transition-state theory on HSE06-D3(BJ)//r2SCAN+rVV10 gives the reaction O-H* + Ru(EtCp)2 → O-Ru(EtCp)* + EtCpH (Ru(EtCp)2 = bis(ethylcyclopentadienyl)ruthenium) at a full inhibitor layer of aniline (bound by aniline + OH* → C6H6N* + H2O; 3.3 per nm²), less one molecule per cell, on hexagonal-phase La2O3(0001) hydroxylated to 10.0 OH groups/nm² (1.20 nm² cell, gas at 10 Pa) (remark: not checked against measurements; the slab has a lower form; the surface has many forms, and lower ones may exist; with estimated vibrations) a Arrhenius activation energy of the reaction from the adsorbed state (250 °C) of 2.91 eV, a log10 of the rate constant of the reaction from the adsorbed state in s⁻¹ (250 °C) of -15.2 and a log10 of the reaction probability per collision (250 °C) of -24.3.

ωB97M-V//r2SCAN+rVV10 gives the reaction Si-H* + Si3H8 → Si-SiH(SiH3)2* + H2 on 2×1 reconstruction of the Si0.5Ge0.5 (100) surface terminated with one hydrogen per dimerized atom (1.22 nm² cell) (remark: r2SCAN+rVV10 missed its lab check on barriers; one random arrangement of the alloy) an activation barrier (from the adsorbed state) of 2.49 eV and a transition-state energy (relative to the separated reactants) of 1.87 eV.

r2SCAN+rVV10 gives tetrakis(dimethylamido)hafnium adsorbed on a full inhibitor layer of 1-hexyne (bound by BuCCH + OH* → C6H9* + H2O; 5.0 per nm²), less one molecule per cell, on a-HfO2 slab with 6.7 surface OH per nm² (1.19 nm² cell) (remark: not checked against measurements; one patch of a glass that a learned potential made) a molecular adsorption energy (negative if bound) of -0.83 eV.

transition-state theory on rev-vdW-DF2//r2SCAN+rVV10 predicts that the reaction Mo(MeCp)(CO)2(NO) → Mo(MeCp)(CO)(NO)* + CO* (Mo(MeCp)(CO)2(NO) = dicarbonyl(methylcyclopentadienyl)(nitrosyl)molybdenum) at a full inhibitor layer of butanethiol (bound by BuSH → C4H9S* + ½ H2; 6.1 per nm²) on clean W(110) surface (1.48 nm² cell, gas at 10 Pa) (remark: not checked against measurements; from a constrained structure, not a true saddle; the final products' energy is unknown; the inhibitors move aside, over an unknown barrier; the top may be a constrained point on the way into the layer; with estimated vibrations) has a log10 of the net rate per site in s⁻¹, ignoring competing reactions (150 °C) of -65.8, a log10 of the net rate per site in s⁻¹, ignoring competing reactions (250 °C) of -54.1 and a log10 of the net rate per site in s⁻¹, ignoring competing reactions (350 °C) of -46.2.

r2SCAN+rVV10 gives the reaction Ru(C6H6)(chd) → Ru(C6H6)* + chd (Ru(C6H6)(chd) = (benzene)(1,3-cyclohexadiene)ruthenium) on β-Si3N4(0001) with 6.0 OH and 6.0 NH per nm² (1.50 nm² cell) (remark: not checked against measurements; the slab has a lower form) a reaction energy (from the separated reactants to the adsorbed products) of 2.79 eV, a reaction energy (from the separated reactants to the separated products) of 2.88 eV and a desorption energy of the gaseous product of 0.10 eV.

transition-state theory on ωB97M-V//r2SCAN+rVV10 gives bis(ethylbenzene)molybdenum adsorbed on α-cristobalite SiO2(101) with 4.9 Si-H per nm² (1.63 nm² cell) (remark: not checked against measurements) a log10 of the rate constant of molecular desorption in s⁻¹ (150 °C) of 10.9 and a log10 of the rate constant of molecular desorption in s⁻¹ (250 °C) of 12.3.

transition-state theory on ωB97M-V//r2SCAN+rVV10 gives the reaction MoO2Br* + H2 → MoHOBr(OH)* on model native oxide of W (amorphous WO3, 4.1 OH per nm²) bearing O-MoO2Br* from O-H* + MoO2Br2 → O-MoO2Br* + HBr (1.46 nm² cell, gas at 10 Pa) (remark: not checked against measurements; one patch of a glass that a learned potential made; with estimated vibrations) a log10 of the rate constant of the reaction from the adsorbed state in s⁻¹ (250 °C) of -4.5.

transition-state theory on optB88-vdW//r2SCAN+rVV10 predicts that the reaction MoCl5 → MoCl4* + Cl* at a full inhibitor layer of (dimethylamino)trimethylsilane (bound by SiMe3(NMe2) + H* → SiC3H9* + C2H7N; 2.7 per nm²), less one molecule per cell, on Mo native oxide, modeled as a-MoO3 with 4.1 OH/nm² (1.46 nm² cell, gas at 10 Pa) (remark: not checked against measurements; a structure isn't fully relaxed; a surface atom is drawn up, over an unknown barrier; from a constrained structure, not a true saddle; one patch of a glass that a learned potential made; the product can fall back, so it assumes a further step that takes 1 s; with estimated vibrations) has a log10 of the net rate per site in s⁻¹, ignoring competing reactions (250 °C) of -5.0, a log10 of the net rate per site in s⁻¹, ignoring competing reactions (400 °C) of -6.9 and a log10 of the net rate per site in s⁻¹, ignoring competing reactions (550 °C) of -8.1.